* InBNSb [P3m1], substitutional silicon impurity at the boron site, substituted fraction x = 1/9: DFT-PBEsol (remark: doubtful) substitution energy 0.40 eV
* (11-20)-oriented GaBAsSb surface [R3m], slab thickness = 7.7 Å: PBE+D3(BJ) electron affinity (EA) 4.27 eV